First-principles data

epsilon-FeSi (space group P213) (+2.4% uniaxial strain along [001]) was studied in revPBE, where its strain energy Es equals 5.924 meV per atom and its tension-positive uniaxial stress equals 6.843 GPa.
Within DFT-PBE, ordered Ga0.6Al0.4Sb (space group R3m) is found to have a lattice parameter a of 4.402 angstrom, a length of lattice vector c of 53.84 angstrom, a ρ_calc of 4.809 g cm⁻³, a mean nearest-neighbour (NN) spacing of 2.693 angstrom, a minimum first-shell distance around Ga of 2.688 angstrom and a maximum distance from Ga to its first-shell neighbors of 2.696 angstrom.
Within WC, ordered Sn0.75Si0.25C (space group P-43m) is found to have a calculated smallest direct gap of 1.646 eV.
Gd2CuO4 (space group I4/mmm) was studied in DFT-PBEsol, where its magnetic moment equals 2.00 μB per atom.